First-principles data

When an O atom (bonded to 3 Ga; 2.97 Å from the defect) at an O vacancy holding two H (charge +2; as one H on metal and a hydroxyl; the missing O was bonded to 1 Ga and 2 Zn; nearest metals Ga at 1.8 Å, Zn at 2.5 Å, Zn at 2.8 Å, In at 3.1 Å and Ga at 3.7 Å) in underdense amorphous InGaZnO4 of density 4.75 g/cm³ is calculated with HSE06 on r2SCAN geometries (remark: such values missed their lab check; a learned potential made the glass), the C_Q(¹⁷O) is 5.44 MHz.